Computed values

## MgAu2CoC (P4/mmm)
LDA results
electronic DOS in a window of about ±0.2 eV centered on the Fermi energy: 0.644 states/eV per atom
maximum spin magnetic moment on a single atom: 0.000 μB

## InB2N3 (P63/m), at 1 GPa
vdW-DF2 results
theoretical band-gap energy: 2.4 eV

## Ga5NPAs3 (P1), Cm order with 37% unlike pairs
PBEsol results
remark: doubtful: it relaxed to a cell whose proportions differ from the given one's by over 8%
E − E(Cm order, 42% unlike pairs): 4.382 meV per atom

## FeZn5Cd (Ama2)
SevenNet-l3i5 (machine-learned potential) results
G_Hill: 26.36 GPa
E_VRH: 71.94 GPa
Poisson's ratio (Voigt–Reuss–Hill average): 0.365
longitudinal sound velocity v_l (polycrystalline): 4.059 km/s
polycrystalline transverse sound velocity: 1.873 km/s
Debye temperature from elastic constants: 251.3 K

## ZrPt4S7Se3 (P3m1), -0.8% biaxial strain parallel to (0001)
r2SCAN+rVV10 results
energy difference ΔE with respect to the unstrained lattice: 1.590 meV per atom
mean in-plane stress σ_∥ (positive = tensile): -1.587 GPa

## L12 TiPd3 (Pm-3m), -3% biaxial strain in the (111) plane
r2SCAN results
electronic DOS in a window of about ±0.2 eV centered on the Fermi energy: 0.472 states/eV per atom
average Fermi velocity: 2.390 10⁵ m/s
energy difference ΔE with respect to the unstrained lattice: 37.72 meV per atom
mean in-plane stress σ_∥ (positive = tensile): -14.48 GPa

## Zr2N2Te (Immm), +3% biaxial strain parallel to (001)
SOGGA11 results
photon energy at which the absorption coefficient reaches 10 μm⁻¹: 2.335 eV
power reflection coefficient at 589 nm: 35.08 %
RI at 589 nm: 3.869
k (589 nm): 0.363
RI at 193 nm: 2.104
k (193 nm): 1.664

## Zr2SOH2Br2 (Pm), sheared by +3.6% between the [100] and [010] axes
optB88-vdW results
theoretical E_g^dir: 2.506 eV

## CuGaSiTe4 (I-4), on the lattice of CuInSiTe4
r2SCAN results
Debye temperature from elastic constants: 202.1 K

## CrRuIrGa (R3m), +2% [1-100] uniaxial strain, lateral dimensions fixed
HSEsol results
magnetic moment: 0.0 μ_B/atom

## Pb4SSe2Te (R3m), R3m ordering, 30% unlike pairs
SevenNet-l3i5 (machine-learned potential) results
formation enthalpy: -0.5 eV per atom

## CuHgInTe3 (Cm)
MACE-MPA-0 (machine-learned potential) results
compression modulus: 40 GPa

## Hf2CrMn (Fm-3m), -2% [111] uniaxial strain
r2SCAN+SOC results
magnetic moment: 0.7 μ_B/atom

## MgCoAl4O8 (F-43m)
PBEsol+DMFT results
theoretical band-gap energy: 5.9 eV

## PuSi3 (Pm-3m)
PBEsol+SOC results
remark: not the ground state; doubtful
magnetic moment: 0.8 μ_B/atom

## Pb3HgTe4 (P4/mmm)
vdW-DF-cx results
V/N: 33 Å3/atom